First-principles data

Crystal; Space group; System; Theory; Result
cubic Ba4MoMn3O12; Im-3m; -; PBE+U; a-axis lattice constant 8.090 Å
rhombohedral LiNaClBr; R3m; +3% biaxial strain in the (0001) plane; PBE+D3; V/N 22.2 Å^3/atom